{"compound": "Ge2SnTiO6", "space_group": "P4/mmm", "method": "AM05", "lowest Γ-point phonon frequency excluding acoustic modes (imaginary reported as negative) [1/cm]": -246.4}